With DFT (r2SCAN), we obtain for MgMnPF (space group P4/nmm) a crystallographic density Dx of 2.98 g cm⁻³, an energy relative to competing phases of 223 meV per atom, a cohesive energy of 3.92 eV per atom and a Fermi-level density of states of 0.08 per eV per atom.